First-principles data

The reaction O-[C3H9Si]* + MoCp2H2 → O-MoH(C5H5)2* + [C3H9Si]H (MoCp2H2 = bis(cyclopentadienyl)dihydridomolybdenum) at a full inhibitor layer of (dimethylamino)trimethylsilane (bound by SiMe3(NMe2) + H* → SiC3H9* + C2H7N; 2.7 per nm²) on amorphous Al2O3 surface with an OH density of 7.2 nm⁻² (1.11 nm² supercell, gas pressure 10 Pa) was studied in transition-state theory on rev-vdW-DF2//r2SCAN+rVV10 (remark: not checked against measurements; from a constrained structure, not a true saddle; one patch of a glass that a learned potential made; the slab has a lower form; with estimated vibrations), where its Arrhenius activation energy of the reaction from the adsorbed state (250 °C) equals 3.50 eV, its log10 of the rate constant of the reaction from the adsorbed state in s⁻¹ (250 °C) equals -21.4, its log10 of the reverse rate constant in s⁻¹ (250 °C) equals -4.8 and its log10 of the reaction probability per collision (250 °C) equals -33.9. The reaction SiH3(g) + H* → SiH4(g) (abstraction by a radical) at a surface Si atom on H-passivated Si(001)-(2×1) (A = 2.36 nm² per surface cell) was studied in RPBE//r2SCAN+rVV10 (remark: not checked against measurements), where its adsorption energy before reaction (negative if bound) equals 0.17 eV, its reaction energy (from the separated reactants to the separated products) equals -0.53 eV, its reaction energy (from the separated reactants to the adsorbed products, before desorption) equals -0.34 eV and its desorption energy of the gaseous product equals -0.18 eV. a bilayer of H-WSTe (S-W-Te from the bottom) on MoSe2 in AbA BcB stacking (sites lettered from the bottom, anions in capitals, strained to a common lattice) was studied in r2SCAN+rVV10 (remark: not checked against measurements), where its valence band maximum relative to the vacuum above (at Γ) equals -3.853 eV, its share of the valence band maximum on layer 1 from the bottom equals 50 %, its share of the valence band maximum on layer 2 from the bottom equals 50 %, its conduction band minimum relative to the vacuum above (at 0.56 of the way from Γ to K) equals -3.059 eV, its share of the conduction band minimum on layer 1 from the bottom equals 6 % and its share of the conduction band minimum on layer 2 from the bottom equals 94 %. one adsorbed K atom on an Cu(100) substrate was studied in r2SCAN+rVV10 (remark: this method missed its lab check on barriers), where its hopping diffusion barrier in the easiest direction equals 0.032 eV.